First-principles data

| formula | theory | remark | result |
|---|---|---|---|
| PbZr0.75Ti0.25O3/Sr0.5Pb0.5Hf0.75Ti0.25O3 on PbZr0.75Ti0.25O3(001) | a dielectric-dependent hybrid + spin-orbit coupling | - | hole barrier from the first layer into the second layer 0.0426 eV; calculated bandgap of the first layer 3.23 eV; calculated bandgap of the second layer 3.54 eV |
| LiZnN(110) deposited on Ge(110) | r2SCAN+rVV10 with HSE06 band edges | - | hole barrier from the film into the substrate -1.40 eV; electron barrier from the substrate into the film -0.171 eV |
| TiN(100) on a Ba$_{3}$TiS$_{5}$(001) substrate | r2SCAN+rVV10 | this method failed a lab check: work of separation | separation work 0.607 J/m2 |
| HgCdO$_{2}$(100) deposited on PbF$_{2}$(111) | r2SCAN+rVV10 with HSE06 band edges | - | hole barrier from the film into the substrate 1.22 eV; electron barrier from the substrate into the film -2.36 eV |
| LaYO$_{3}$(100) deposited on WSe$_{2}$(0001) | r2SCAN+rVV10 with HSE06 band edges | - | hole barrier from the film into the substrate -1.55 eV; electron barrier from the substrate into the film 3.39 eV |
| ML MoTe$_{2}$/Ta(110) | r2SCAN+rVV10 with HSE06 band edges | this method failed a lab check: a barrier's change between two contacts, against spectra | n-type SBH 0.674 eV; p-type SBH 0.702 eV |
| ZrSi$_{2}$(021) on a BaZnF$_{4}$(010) substrate | r2SCAN+rVV10 | this method failed a lab check: work of separation | separation work 0.364 J/m2 |
| Re/Ge(110) Schottky contact | r2SCAN with HSE06 band edges | - | n-type SBH 0.388 eV; p-type SBH 0.264 eV |
| W$_{2}$C(101) on an InSe(0001) (P6$_{3}$/mmc) substrate | r2SCAN+rVV10 | this method failed a lab check: work of separation | separation work 1.70 J/m2 |
| Zn(0001) on a Ta$_{5}$Ge$_{3}$(110) substrate | r2SCAN+rVV10 | - | separation work 3.10 J/m2; smallest cross-interface atomic separation 2.54 Å; contact potential difference Φ(film) − Φ(substrate) 0.0946 eV |
| P63mc GaN(11-20) on F-43m ZnS(100) | r2SCAN+rVV10 with HSE06 band edges | - | hole barrier from the film into the substrate 0.265 eV; electron barrier from the substrate into the film 0.0604 eV |
| Mg(0001) on a perovskite CaSnO$_{3}$(001) substrate, lattice match 3 | r2SCAN+rVV10 | this method failed a lab check: work of separation | separation work 2.69 J/m2 |